DFT results

1. bare m-HfO₂(-111) surface, surface Hf atom (bonded to 6 O and 2 H, and to B of the adsorbate; 1.3 Å below the adsorbate-free surface's top heavy atom) beside reacted B2H6 (rearranged), at a coverage of 0.76/nm²: PBEsol ΔSCF on r2SCAN+rVV10 geometries (remark: its lab check passed, but had no case like this; its calibration, in a metal, may not carry over; other products may be lower; less sure for a transition metal in a compound) binding energy Eb of the hafnium 4f7/2 level with respect to the vacuum level of the surface without adsorbates (calibrated to one measured line) 21.32 eV
2. α-cristobalite SiO₂(101) surface with 4.9 single silanol groups per nm², Hf atom (in Cl3GeH2HfO3; bonded to O and 3 Cl, and to O of the surface) of the adsorbed product of the step Ge-O-H* + HfCl4 → Ge-O-HfCl3* + HCl (earlier: GeCl4 binds at O-H and loses Cl as HCl, then H2O replaces the grafted group's Cl with OH, releasing HCl (three times)), at a coverage of 0.61/nm²: PBEsol ΔSCF on r2SCAN+rVV10 geometries (remark: its lab check passed, but had no case like this; its calibration, in a metal, may not carry over; the product may have lower forms; less sure for a transition metal in a compound) binding energy Eb of the hafnium 4f7/2 level with respect to the vacuum level of the surface without adsorbates (calibrated to one measured line) 22.70 eV